Calculated properties

the reaction Ni(CH2CHCH2)(Cp)* → Ni(CH2CHCH2)* + (Cp)* on Ni/Si-terminated NiSi(111) precovered with 1.7 CH2CHCH2 per nm² (lateral cell area: 1.16 nm²) was studied in harmonic transition-state theory on r2SCAN+rVV10//rev-vdW-DF2 (remark: the same calculation in rev-vdW-DF2 missed its lab check on clean surfaces' barriers; no saddle, and the path may rise further; may be too fast, as any rise to the separated fragments isn't counted), where its log10 of the forward rate constant in s⁻¹ (200 °C) equals 8.9, its log10 of the forward rate constant in s⁻¹ (300 °C) equals 9.4, its log10 of the forward rate constant in s⁻¹ (400 °C) equals 9.7 and its log10 of the reaction probability per collision from the gas (300 °C, if the layer doesn't block it) equals 0.0.

The O–Zr complex (O_i–Zr_Si) in low quartz (SiO2) (total magnetic moment 1 μB for q = +1 and 0 μB for q = 0) was studied in DD-r2SCAN (remark: it has rearranged away from the named sites; such values missed their lab check), where its relaxation energy (charge +1, from the geometry of charge 0) equals 2.14 eV and its relaxation energy (charge 0, from the geometry of charge +1) equals 3.16 eV.

The (553) facet of TiN (Fm-3m, no. 225) (stepped surface vicinal to Ti-ended (111), unreconstructed, first excited edge termination in PBEsol at mid-range μ, 2-fold coordinated Ti as least-coordinated atom, 0.33 fewer N atoms per period than bulk and terraces) was studied in RPBE on rescaled PBEsol geometries (remark: not checked against measurements), where its work function equals 3.96 eV. Measurements on TiN (Fm-3m) find a work function of 3.74 eV (approximate value).

Within HISS, the H–P complex (H_i–P_C) in 4H-SiC (quasi-cubic (k) C site, total magnetic moment 1 μB for q = +1 and 0 μB for q = 0, metastable configuration for q = +1) (remark: one charge is never the lowest (negative U); such values missed their lab check) is found to have an emission width at 0 K (electron capture at charge +1) of 0.66 eV.

the H3PO4-assisted Ge-Si hydrolysis step in aqueous etching of SiGe (modeled by the Ge(SiH3)2(OH)-SiH3 cluster) (3 extra explicit H2O, [etchant] = 1 M, direct route, no adduct) was studied in ωB97M-V/SMD//B3LYP-D4 (remark: this method missed its lab check), where its Gibbs energy of the reactant complex relative to the separated reactants (25 °C) equals 20.4 kJ/mol, its Gibbs energy of the transition state relative to the separated reactants (Ge-O forms, Ge-Si breaks and 2 H transfers, 25 °C) equals 174.2 kJ/mol and its Gibbs energy of the product complex relative to the separated reactants (25 °C) equals 3.2 kJ/mol.

SiH3N(CH3)2* → SiH2N(CH3)2* + H* on the Si-terminated NbSi2(10-12) surface with 3.9 N(CH3)2/nm² preadsorbed (lateral cell area: 1.53 nm²) was studied in harmonic transition-state theory on RPBE//rev-vdW-DF2 (remark: an adsorbed state may be short-lived; the layer rearranges into a higher form than its reference, and a lower one may exist; getting through the layer probably has a higher barrier; no saddle, as the path falls straight to the products; may be too fast, as any rise to the separated fragments isn't counted; the reactant is unbound in this method, so this means little), where its log10 of the forward rate constant in s⁻¹ (200 °C) equals -0.2, its log10 of the forward rate constant in s⁻¹ (300 °C) equals 1.5 and its log10 of the forward rate constant in s⁻¹ (400 °C) equals 2.7.

An In atom (bonded to 6 O at 2.11 to 2.32 Å; 4.3 Å from the defect's centre; 2.1 Å into the amorphous In2O3 from the interface) at an In vacancy with added 3 H (charge +6; 3.0 Å into the amorphous In2O3 from the interface) in a stack of a-HfO2/a-In2O3 stack was studied in HSE06 (remark: one small model of the interface; includes a wider rearrangement of the stack; an unsure alignment), where its intrinsic-atomic-orbital (IAO) charge of In (ground state) equals 1.21 e.

Within PBEsol on HSE06 geometries, the Ge–Ge complex (Ge_Zr–Ge_Zr) in m-ZrO2 (charge +1, spin 1/2, about Ci symmetry, nucleus: Ge with 5 O at 1.82 to 1.96 Å, part of the defect, 1.85 Å from the atom with the most spin, mean of 2 alike) (remark: the sign means little, as η is near 1) is found to have a quadrupole coupling eQVzz/h of ⁷³Ge of 22.2 MHz.

Within ωB97M-V/SMD//B3LYP-D4, V–O bond cleavage in VO(OH)2-OVO(OH)2 (a cluster model of V2O5) by HCl in aqueous solution (1 M pre-complexed etchant, +3 explicit H2O, new metal-ligand bond forms first) (remark: this method missed its lab check; includes the metal's uptake of water; the metal may hold too few waters; forms with a further bridge, which can be much lower, were left out) is found to have an electronic energy of the first transition state relative to the separated reactants (V-Cl forms) of -22.8 kJ/mol, an electronic energy of the first intermediate relative to the separated reactants (with the bond whole and a new group other than water on the metal) of -65.4 kJ/mol, an electronic energy of the second transition state relative to the separated reactants (H transfer) of -32.1 kJ/mol, an electronic energy of the second intermediate relative to the separated reactants (with the bond whole and a new group other than water on the metal) of -48.5 kJ/mol and an electronic energy of the third transition state relative to the separated reactants (V-O breaks) of -20.2 kJ/mol.

a single Au adatom on Mg(0001) was studied in transition-state theory on RPBE with r2SCAN+rVV10's prefactor (remark: the same calculation in r2SCAN+rVV10 missed its lab check on barriers; only a scale, as the barrier is under 3 kT), where its rate per path of hopping in the easiest direction (25 °C) equals 2.2e+11 s⁻¹, its rate per path of hopping in the easiest direction (100 °C) equals 3.2e+11 s⁻¹, its rate per path of hopping in the easiest direction (250 °C) equals 4.9e+11 s⁻¹ and its rate per path of hopping in the easiest direction (400 °C) equals 6.3e+11 s⁻¹.

Within r²SCAN, an ordered alloy with Be on 1 of 16 W sites in W (Im-3m) (neutral W15Be cell of symmetry Pm-3m, in tension along [100], other stresses relaxed) is found to have a transverse strain (along [010], at 15% tensile strain) of -4.8 % and a transverse strain (along [010], at 17.5% tensile strain) of -5.8 %.

Within r²SCAN, a Ga atom (bonded to 4 O; 3.65 Å from the defect) at an O vacancy holding one H (charge +1; as H on metal; the missing O was bonded to 3 Ga; nearest metals Ga at 1.8 Å, Ga at 2.2 Å, Ga at 2.3 Å, Ga at 3.1 Å and Ga at 3.6 Å) in amorphous form of Ga2O3 (remark: such values missed their lab check; a learned potential made the glass; the sign means little, as η is near 1) is found to have a quadrupole coupling C_Q of ⁷¹Ga of 16.0 MHz and a field-gradient asymmetry η of 0.98.